First-principles data

Task: estimate the DFT (LDA) result for CaAl<sub>2</sub>S<sub>4</sub> (calcium thioaluminate) (I422, #97).
Answer: electron effective mass m* 0.46 m_e

Q: What does DFT-r2SCAN give for SnAlNaTeSe<sub>3</sub> (P1, #1)?
A: The electron effective mass m* is 0.75 m_e.

Q: What does r²SCAN+D3(BJ) give for Zn<sub>5</sub>CdMgS<sub>7</sub> (R3m, #160)?
A: The electron effective mass m* is 0.22 m_e.

Q: What does PBEsol+U give for WZn<sub>3</sub>N<sub>4</sub> (I-42m, #121)?
A: The electron effective mass m* is 0.61 m_e.

Q: What does PBEsol+D3(BJ) give for AgBiF4 (P4/mmm)?
A: The electron effective mass m* is 0.46 m_e.

Q: What does vdW-DF3-opt1 give for RhLiNa<sub>2</sub>H<sub>6</sub> (Fm-3m, #225)?
A: The electron effective mass m* is 0.70 m_e.

Q: What does DFT (LDA) give for AsGaO<sub>2</sub>S (P4mm, #99)?
A: The electron effective mass m* is 0.26 m_e.

Q: What does DFT-PBEsol give for Ca2H2BrI (P4mm)?
A: The electron effective mass m* is 0.58 m_e.

Q: What does vdW-DF3-opt2 give for BeAg2I4 (I-42m)?
A: The electron effective mass m* is 0.23 m_e.

Task: estimate the DFT-r2SCAN result for ordered Na<sub>0.5</sub>Rb<sub>0.5</sub>SrCl<sub>3</sub> (R3, #146).
Answer: electron effective mass m* 0.45 m_e

Q: What does DFT-PBEsol give for Na<sub>2</sub>CsP (Pmmn, #59)?
A: The electron effective mass m* is 0.12 m_e.

Task: estimate the DFT-PBEsol result for Ca<sub>3</sub>GeO<sub>5</sub> (P-43m, #215).
Answer: electron effective mass m* 0.42 m_e